Task: estimate the r²SCAN result for TbRhIn [P6̄2m].
Answer: interband contribution to ε2 at 3 eV 15 and interband contribution to ε2 at 5 eV 7.6

Q: What does r²SCAN give for Ca₂MgZn₇ [P4̄m2]?
A: The interband contribution to ε2 at 3 eV is 7.1 and the interband contribution to ε2 at 5 eV is 3.8.

Q: What does r²SCAN give for MnFe3 [Pm-3n]?
A: The interband contribution to ε2 at 3 eV is 17 and the interband contribution to ε2 at 5 eV is 7.9.

Q: What does r2SCAN+U give for FeCr₂IrO₈ [Cmmm]?
A: The interband contribution to ε2 at 0.5 eV is 28, the interband contribution to ε2 at 0.75 eV is 15, the interband contribution to ε2 at 1 eV is 11, the interband contribution to ε2 at 1.25 eV is 8.3, the interband contribution to ε2 at 1.5 eV is 6.0 and the interband contribution to ε2 at 2 eV is 4.4.

Task: estimate the r²SCAN result for FeNiRh [Imm2].
Answer: interband contribution to ε2 at 0.5 eV 32, interband contribution to ε2 at 0.75 eV 36, interband contribution to ε2 at 1 eV 42, interband contribution to ε2 at 1.25 eV 37, interband contribution to ε2 at 1.5 eV 40 and interband contribution to ε2 at 2 eV 27

Q: What does r²SCAN give for HfTi₆Mn₂ [C2/m]?
A: The interband contribution to ε2 at 3 eV is 22 and the interband contribution to ε2 at 5 eV is 8.9.

Q: What does r²SCAN give for Mg₄PtZn₂ [R3̄m]?
A: The interband contribution to ε2 at 3 eV is 7.4 and the interband contribution to ε2 at 5 eV is 4.0.

Q: What does r²SCAN give for MgAg₂ [I4/mmm]?
A: The interband contribution to ε2 at 0.5 eV is 15, the interband contribution to ε2 at 0.75 eV is 41, the interband contribution to ε2 at 1 eV is 16, the interband contribution to ε2 at 1.25 eV is 8.1, the interband contribution to ε2 at 1.5 eV is 6.1 and the interband contribution to ε2 at 2 eV is 2.9.

Task: estimate the r²SCAN result for Zr₃Ir₂PtZn₃ [P6̄2m].
Answer: interband contribution to ε2 at 3 eV 16 and interband contribution to ε2 at 5 eV 10

Q: What does r²SCAN give for LiY₆Al₅ [Cmmm]?
A: The interband contribution to ε2 at 0.5 eV is 27, the interband contribution to ε2 at 0.75 eV is 12, the interband contribution to ε2 at 1 eV is 14, the interband contribution to ε2 at 1.25 eV is 22, the interband contribution to ε2 at 1.5 eV is 32 and the interband contribution to ε2 at 2 eV is 27.

Task: estimate the r²SCAN result for MgInAl₂ [P4mm].
Answer: interband contribution to ε2 at 3 eV 4.9 and interband contribution to ε2 at 5 eV 1.1

Q: What does r²SCAN give for MgGa₃ [I4/mmm]?
A: The interband contribution to ε2 at 0.5 eV is 59, the interband contribution to ε2 at 0.75 eV is 97, the interband contribution to ε2 at 1 eV is 70, the interband contribution to ε2 at 1.25 eV is 70, the interband contribution to ε2 at 1.5 eV is 68 and the interband contribution to ε2 at 2 eV is 27.

Q: What does r²SCAN give for Y₂Fe₃Ru [P6₃/mmc]?
A: The interband contribution to ε2 at 0.5 eV is 58, the interband contribution to ε2 at 0.75 eV is 60, the interband contribution to ε2 at 1 eV is 50, the interband contribution to ε2 at 1.25 eV is 34, the interband contribution to ε2 at 1.5 eV is 30 and the interband contribution to ε2 at 2 eV is 20.

Task: estimate the r²SCAN result for Ca₂LaRh₂ [Immm].
Answer: interband contribution to ε2 at 0.5 eV 41, interband contribution to ε2 at 0.75 eV 31, interband contribution to ε2 at 1 eV 22, interband contribution to ε2 at 1.25 eV 20, interband contribution to ε2 at 1.5 eV 19 and interband contribution to ε2 at 2 eV 19

Task: estimate the r²SCAN result for YNiCuGa2 [I-4m2].
Answer: interband contribution to ε2 at 0.5 eV 65, interband contribution to ε2 at 0.75 eV 35, interband contribution to ε2 at 1 eV 23, interband contribution to ε2 at 1.25 eV 15, interband contribution to ε2 at 1.5 eV 11 and interband contribution to ε2 at 2 eV 8.4

Task: estimate the r2SCAN+rVV10 result for LaSn2Bi [P4/mmm].
Answer: interband contribution to ε2 at 0.5 eV 98, interband contribution to ε2 at 0.75 eV 53, interband contribution to ε2 at 1 eV 28, interband contribution to ε2 at 1.25 eV 24, interband contribution to ε2 at 1.5 eV 23 and interband contribution to ε2 at 2 eV 20

Task: estimate the r²SCAN result for TiNb2Au [P4mm].
Answer: interband contribution to ε2 at 0.5 eV 108, interband contribution to ε2 at 0.75 eV 68, interband contribution to ε2 at 1 eV 49, interband contribution to ε2 at 1.25 eV 36, interband contribution to ε2 at 1.5 eV 36 and interband contribution to ε2 at 2 eV 23

Task: estimate the r²SCAN result for Ca₁₂Zn₆Ga [Im3̄].
Answer: interband contribution to ε2 at 0.5 eV 105, interband contribution to ε2 at 0.75 eV 43, interband contribution to ε2 at 1 eV 31, interband contribution to ε2 at 1.25 eV 27, interband contribution to ε2 at 1.5 eV 21 and interband contribution to ε2 at 2 eV 9.1

Q: What does r²SCAN give for Mg₈RuAg₂ [C2/m]?
A: The interband contribution to ε2 at 3 eV is 9.4 and the interband contribution to ε2 at 5 eV is 2.5.

Task: estimate the r²SCAN result for TiNb₃C₄ [Cmmm].
Answer: interband contribution to ε2 at 3 eV 11 and interband contribution to ε2 at 5 eV 12

Q: What does r²SCAN give for Zr6PtBi [Pm-3]?
A: The interband contribution to ε2 at 3 eV is 9.2 and the interband contribution to ε2 at 5 eV is 8.0.

Task: estimate the r²SCAN result for Pt5SiAs [P4/mmm].
Answer: interband contribution to ε2 at 3 eV 17 and interband contribution to ε2 at 5 eV 9.3

Q: What does r²SCAN give for Sr₂MgAg₇ [P4̄m2]?
A: The interband contribution to ε2 at 3 eV is 2.9 and the interband contribution to ε2 at 5 eV is 3.5.

Task: estimate the r²SCAN result for Nb₁₂RuAl₃ [Pmmm].
Answer: interband contribution to ε2 at 0.5 eV 134, interband contribution to ε2 at 0.75 eV 74, interband contribution to ε2 at 1 eV 58, interband contribution to ε2 at 1.25 eV 50, interband contribution to ε2 at 1.5 eV 41 and interband contribution to ε2 at 2 eV 31